First-principles data

hexagonal Zr2Ta3Ir intermetallic [P63/mmc], (10-10) slab, 9.5 Å slab by HSE06 => E_vac − E_F 3.87 eV